Calculated properties

Formula; Space group; Case; Functional; Remark; Result
BiLa2S; R-3m; Ba substituting for La, substitution level 1/14; DFT-PBEsol; -; substitutional energy 0.49 eV
ScTa2Ru; Immm; (010) surface, 9.0 Å film; DFT-HSE06; doubtful: it includes the strain energy of another functional's geometry; surface energy per unit area 2.22 J/m²